DFT results

regular Zn–O bond near the interface between amorphous InGa3Zn2O8 and amorphous HfO2 on top of it, 0.3 Å into the amorphous HfO2 from interface 1, total charge 0, reaction: Zn-O + H2O → Zn-OH + H-O
functional: r2SCAN+rVV10
remark: one path at one site in one model; not checked against measurements
EIS relative to neutral site + H2O(g): -0.51 eV
ETS relative to neutral site + H2O(g): 0.58 eV
energy of the reaction-path end point relative to the neutral site and H2O at infinite separation: -0.18 eV

ordinary bond between two As atoms in the near-interface region of Al2O3 on (001)-oriented, As-terminated In0.5Ga0.5As, 1.2 Å into the In0.5Ga0.5As from interface 2, the lower As-terminated (001) face of In0.5Ga0.5As against Al2O3, total charge 0, reaction: As-As + H2O → As-OH + H-As
functional: RPBE
remark: one path at one site in one model; an end point may not be fully relaxed; the path dips below its start; not checked against measurements
EIS relative to neutral site + H2O(g): 0.68 eV

an O vacancy near the interface of SiO2 on Si0.75Ge0.25(001) strained to Si, 2.0 Å into the amorphous SiO2 from interface 1, total charge 0, reaction: Si-Si + H2O → Si-OH + H-Si
functional: r²SCAN
remark: one path at one site in one model; not checked against measurements
EIS relative to neutral site + H2O(g): -0.19 eV
ETS relative to neutral site + H2O(g): 0.88 eV
energy of the reaction-path end point relative to the neutral site and H2O at infinite separation: -1.32 eV

regular Si-O bond near the interface of HfO2/SiO2 on Si(001), 1.7 Å into the amorphous SiO2 from interface 1, the upper (001) face of Si against SiO2, total charge 0, reaction: among the atoms of Si-O + H2O, a step that breaks Hf-O and O-H and forms O-H and Si-O
functional: HISS
remark: one path at one site in one model; an end point may not be fully relaxed; not checked against measurements
EIS relative to neutral site + H2O(g): -1.59 eV
energy of the reaction-path end point relative to the neutral site and H2O at infinite separation: 0.94 eV

regular Si-O bond near the interface of SiO2 on the polar faces of GaN, 1.3 Å into the amorphous SiO2 from interface 1, the Ga face, (0001), of GaN against SiO2, total charge 0, reaction: Si-O + H2O → Si-OH + H-O
functional: HISS
remark: one path at one site in one model; an end point may not be fully relaxed; not checked against measurements
EIS relative to neutral site + H2O(g): -1.42 eV